Computed values

* diamond cubic silicon [Fd-3m, No. 227], defect pair of a substitutional Al impurity and Fe at an interstitial site, charge 0, spin 3/2, about Cs symmetry, nucleus: Si with 4 Si at 2.32 to 2.39 Å and 1 Fe at 2.50 Å, 2.5 Å from the atom with the most spin: DD-PBE0 on HSE06 geometries (remark: the isotropic part lacks core polarization) ²⁹Si isotropic hyperfine coupling constant 4.99 MHz, silicon-29 dipolar hyperfine coupling constant (A∥ − A_iso)/2 0.91 MHz